Compound, Case, Theory, Remark, Result
"In-Ga-Zn oxide (amorphous, 5:1:3 metal atomic ratio)", "In atom (neighbours O at 2.09, 2.18, 2.27, 2.28 and 2.38 Å; H at 1.79 Å; nearest metal Zn at 2.95 Å; 1.79 Å from the defect) at an O vacancy with one H 3.0 Å away (charge -1; as H on metal; the missing O was bonded to 1 Ga and 2 Zn; the metals nearest to the vacant site are Ga at 1.6 Å, Zn at 1.7 Å, Zn at 2.0 Å, Zn at 3.0 Å and Zn at 3.2 Å)", r2SCAN ΔSCF, "not checked against measurements; a learned potential made the glass; it may ionize in a larger cell; metals trap two of the electrons, and in HSE06 such forms are almost never as stable as charge +1; without the cell's charged background, about 0.2 eV higher per unit of positive charge", In 3d binding energy relative to the average for indium in the defect-free film -0.44 eV
one Na atom adsorbed on θ-TaN(0001) with NH occupying every site of the next N layer, -, transition-state theory on RPBE with rev-vdW-DF2's prefactor, the same calculation in r2SCAN+rVV10 missed its lab check on barriers; an idealized termination, "rate constant k_hop(25 °C) per path, easiest direction 2.4e+08 s⁻¹; rate constant k_hop(100 °C) per path, easiest direction 1.8e+09 s⁻¹; rate constant k_hop(250 °C) per path, easiest direction 1.8e+10 s⁻¹; rate constant k_hop(400 °C) per path, easiest direction 6.4e+10 s⁻¹"
oxygen vacancy (V_O) in amorphous indium scandium oxide with In:Sc = 5:1, mean over 3 sites with 4 In around the O site, DFT-HSE06, a learned potential made the glass; probably too shallow; leaves out levels buried in the valence band, "filled KS defect level referenced to the conduction-band minimum, charge 0 -1.09 eV"
O3 adsorbed on a (111) iridium surface already carrying 1.9 ethylcyclopentadienyl ligands per square nanometer, 1.61 nm² cell, rev-vdW-DF2, "this method missed its lab check on clean surfaces; includes a transfer of charge that depends on the cell, and is probably overstated; an adsorbed state may be short-lived; only a state on top of the layer, and a chemisorbed one may have been missed; it may split as it lands", E_ad (negative = bound) -0.82 eV
α-cristobalite SiO2(101) with 4.9 single silanols per nm², "band of the Zn-O stretch of OH bonded to Zn (mixed with the Zn-O stretch of O bonded to Si and Zn; one mode per cell) at the reacting site before the step Zn-O-H* + HfCl4 → Zn-O-HfCl3* + HCl (earlier: ZnMe2 binds at O-H and loses Me as CH4, then H2O replaces the grafted group's Me with OH, releasing CH4), 1.6 nm² cell", DFT-PBEsol, "not checked against measurements; less sure, as it couples to atoms that were held", per-cell infrared absorption intensity for light polarized normal to the surface 0.1 km/mol
Si2Cl6 on the bare nickel (111) surface, "coverage 1.20 per nm², intact", vdW-DF2, "the same calculation in r2SCAN+rVV10 missed its lab check; at best metastable, as a reacted form is lower in r2SCAN+rVV10", "energy of adsorption, negative when adsorption is favorable -0.52 eV"
gas-phase dissociative electron attachment e⁻ + Ni(OH)(dmamp) → Ni(OH)⁻ + dmamp, dmamp: 1-dimethylamino-2-methyl-2-propoxo, r2SCAN-D4//ωB97X-D3(BJ), not checked against measurements; a ground state's spin is unsure, thermodynamic threshold (T = 0 K) 3.28 eV
"TiB2/o-ZrO2/TiB2 stack in short circuit ((001)-oriented Pca2_1 film, Ti-terminated (0001) electrodes)", "8 cation planes thick, AlB2-type TiB2 strained to fit the film, abrupt single-domain model, polarization counted from cubic fluorite", LDA on r2SCAN+rVV10 geometries, the same calculation in HSE06 missed its lab check; the film became distorted at an interface, φ_Bn at the interface where P points from the electrode into the film 0.63 eV; Schottky barrier for electrons Φ_Bn (P toward the contact) 0.32 eV; p-type Schottky barrier with polarisation pointing away from the interface 3.17 eV; Φ_p (P pointing toward the interface) 3.48 eV